Calculated properties

YSc<sub>2</sub>N<sub>3</sub> in P-3m1, No. 164
functional: r2SCAN meta-GGA
energy of formation: -2.1 eV/atom

Be<sub>2</sub>B<sub>2</sub>PN<sub>5</sub> in C2, No. 5
functional: HSE06 hybrid DFT
energy of formation: -1.1 eV/atom

CsBaVO4 in P212121
functional: r2SCAN meta-GGA
energy of formation: -2.9 eV/atom

FeTe<sub>2</sub> in Pa-3, No. 205
functional: r²SCAN+rVV10
energy of formation: -0.1 eV/atom
measured: FeTe2 (Pnnm): formation enthalpy -17.2 kcal/mol (298 K)

Tm<sub>10</sub>AsS<sub>11</sub> in C2/m, No. 12
functional: r2SCAN meta-GGA
energy of formation: -2.3 eV/atom

Co<sub>7</sub>As in Fm-3m, No. 225
functional: r2SCAN meta-GGA
energy of formation: 0.1 eV/atom

Be3WN4 in P-43m
functional: HSE06 hybrid DFT
energy of formation: -0.8 eV/atom

Ag<sub>2</sub>Be<sub>6</sub>GaAlO<sub>10</sub> in Pm, No. 6
functional: r2SCAN meta-GGA
energy of formation: -2.5 eV/atom

rhodonite (MnSiO3) in P-1
functional: r²SCAN+U
energy of formation: -2.7 eV/atom
measured: formation enthalpy -1320.9 kJ/mol (rhodonite, 298.15 K)

V<sub>3</sub>O<sub>7</sub> in C2/c, No. 15
functional: r²SCAN+U
energy of formation: -2.3 eV/atom
measured: formation enthalpy -2327.9 kJ/mol (298 K)

Te in R-3m, No. 166
functional: r²SCAN+rVV10
energy of formation: 0.1 eV/atom
measured: Te (amorphous): formation enthalpy 2.7 kcal/mol, or 0.117 eV/atom (298 K)

ScZr<sub>2</sub>B<sub>4</sub>C in R-3m, No. 166
functional: r2SCAN meta-GGA
energy of formation: -1.0 eV/atom

K<sub>2</sub>Ba<sub>4</sub>Zn<sub>5</sub>Sn<sub>29</sub> in R3m, No. 160
functional: r²SCAN+rVV10
energy of formation: -0.3 eV/atom

NiPd<sub>3</sub>O<sub>8</sub> in R-3m, No. 166
functional: r²SCANh
energy of formation: -0.5 eV/atom

Ga<sub>2</sub>GeO<sub>5</sub> in C2/m, No. 12
functional: HSEsol
energy of formation: -1.9 eV/atom

Ni<sub>3</sub>InGa<sub>2</sub> in P-6m2, No. 187
functional: r2SCAN meta-GGA
energy of formation: -0.3 eV/atom

YSiHBrF<sub>3</sub> in P2/m, No. 10
functional: r2SCAN meta-GGA
energy of formation: -2.6 eV/atom

RbK2Bi2InS6 in P-3m1
functional: r²SCAN+rVV10
energy of formation: -1.0 eV/atom

Ba3GaS4Cl in Pnma
functional: r2SCAN meta-GGA
energy of formation: -2.2 eV/atom

Mg<sub>2</sub>HfN<sub>2</sub> in P-3m1, No. 164
functional: r²SCAN+rVV10
energy of formation: -1.3 eV/atom

BaPbHf<sub>2</sub>S<sub>6</sub> in P2<sub>1</sub>/m, No. 11
functional: HSEsol
energy of formation: -1.7 eV/atom

CdAu<sub>2</sub>SnS<sub>4</sub> in Pmma, No. 51
functional: r2SCAN meta-GGA
energy of formation: -0.4 eV/atom

GeS in C2/m, No. 12
functional: r²SCAN+D4
energy of formation: -0.3 eV/atom
measured: GeS (Pnma): formation enthalpy -69 kJ/mol (298 K)

YBi<sub>2</sub>O<sub>4</sub>Cl in P4/mmm, No. 123
functional: r²SCAN+rVV10
energy of formation: -2.3 eV/atom

TiWGe<sub>2</sub>Si<sub>2</sub> in F222, No. 22
functional: DFT (PBEsol)
energy of formation: -0.4 eV/atom

Na<sub>4</sub>Au<sub>2</sub>O in I4/mmm, No. 139
functional: r2SCAN meta-GGA
energy of formation: -0.7 eV/atom

CoGaO3 in C2/m, no spin
functional: r²SCAN+U
energy of formation: -1.6 eV/atom

CaMg<sub>8</sub>B<sub>12</sub>O<sub>3</sub> in P3m1, No. 156
functional: r2SCAN meta-GGA
energy of formation: -0.9 eV/atom

SrHg<sub>3</sub>Ti<sub>4</sub>O<sub>12</sub> in R3, No. 146
functional: r2SCAN meta-GGA
energy of formation: -2.4 eV/atom

Sn<sub>6</sub>ON<sub>7</sub> in R3m, No. 160
functional: r2SCAN meta-GGA
energy of formation: -0.1 eV/atom

MnPdPt<sub>2</sub>O<sub>6</sub> in P2/m, No. 10
functional: r²SCAN+U
energy of formation: -1.0 eV/atom

Sr<sub>2</sub>NiIr<sub>2</sub> in Immm, No. 71
functional: r2SCAN meta-GGA
energy of formation: -0.3 eV/atom